Calculated properties

1. a bilayer of α-In2Se3-type In2S3 (fourfold side up) on α-In2Se3-type In2S3 (fourfold side down) in AbBcA BaCcB stacking, under a vertical pressure of 4 GPa, sites lettered from the bottom, anions in capitals: HSE06-D3(BJ) on r2SCAN+rVV10 geometries (remark: not checked against measurements; a layer's own planes slip at some shifts, so it may keep its form only by symmetry) electrostatic potential offset between vacuum plateaus (top minus bottom) -7.1 mV
2. fluorinated monoclinic HfO2(-111), with 18.3 F per nm², ligand transfer F* + AlCl(CH3)2 → Cl* + AlF(CH3)2, which hands Cl to a top Hf atom (originally bonded to 5 F and 3 O), 1.31 nm² cell: HSE06-D3(BJ)//r2SCAN+rVV10 (remark: not checked against measurements; the ligand ends on another atom; the starting site has a lower form; the surface is metastable, as it has a lower form) reaction energy from the most stable bound state found to the separated products 1.82 eV
3. V_O–H complex near the a-HfO2/a-Al2O3 interface, depth in a-Al2O3 = 5.0 Å, relative to interface 1: r²SCAN (remark: one site in one model; includes a wider rearrangement of the stack; an unsure charge correction; not checked against measurements) dissociation energy for release of a free H atom, defect charge q = +1 in both initial and final states 3.56 eV
4. Mn-doped Si (Fd-3m, 3.9×10²⁰ cm⁻³, 0.781 at.% substitutional Mn), neutral dopants in a periodic supercell, undoped r2SCAN lattice parameters, without SOC: r²SCAN (remark: not checked against measurements; the valence band edge is ill-defined) theoretical mean energy of the lowest majority-channel dopant-induced gap band relative to the valence-band maximum 0.19 eV, theoretical minimum energy of the lowest spin-majority impurity band in the band gap, measured from the valence band maximum 0.01 eV, theoretical top of the lowest majority-spin impurity-derived gap band above E_v 0.67 eV, filling of the lowest majority-spin dopant-induced band inside the gap 91 %, share on Mn of the lowest majority-spin impurity band in the gap 32 %, share of the lowest majority-spin impurity band in the gap residing on Mn's neighboring atoms 26 %
5. the aqueous cleavage of the Ge-O bond of Ge(OH)3-OSiH3 (a cluster model of SiGe's oxide) by HF2⁻, 6 further explicit waters, etchant at 1 mol/L, associative path: ωB97M-V/SMD//B3LYP-D4 (remark: this method missed its lab check) Gibbs free energy of activation ΔG‡ at 25 °C for the greatest climb from the reactants or any previously reached minimum 39.2 kJ mol⁻¹, log10 of the pseudo-first-order Eyring rate constant per bond in s⁻¹ at 25 °C and 1 mol/L etchant 5.9, log10 k_Eyring (second order, per bond, k in L mol⁻¹ s⁻¹, dilute limit, 25 °C) 5.9
6. cyclo[CH(SiI2)CHCHCHCH]* + * → cyclo[CH(SiI)CHCHCHCH]* + I* on Si/Ti-terminated TiSi2(131) in the C54 structure, Miller indices referred to axes with a < b < c: harmonic transition-state theory on RPBE//rev-vdW-DF2 200 °C forward rate constant, log10(k/s⁻¹) 9.0, 300 °C forward rate constant, log10(k/s⁻¹) 9.5, 400 °C forward rate constant, log10(k/s⁻¹) 9.9, log10 of the backward rate constant in site⁻¹ s⁻¹ at 300 °C and unit coverages 3.6
7. extra O atom at an interstitial site near the amorphous HfO2/amorphous InGa3Zn2O8 interface, 3.4 Å past interface 2 into the amorphous HfO2, for q = +2 bound to 2 Hf + 1 O, for q = -2 bound to 3 Hf, E_F at the a-InGa3Zn2O8 valence-band edge, reference O2 molecules: HISS (remark: one site in one model; not converged with the cell's size; not checked against measurements) formation energy, charge state +2 -2.41 eV
8. hexagonal GaN, Mn_Ga-P_N associate, charge +1, Cs but nearly C3v symmetry, local vibrational mode: the highest of 3, mainly a stretch of Mn-P, in a phonon gap: PBEsol at r2SCAN's lattice (remark: its lab check passed, but had no case like this) vibrational frequency in the harmonic approximation 449 1/cm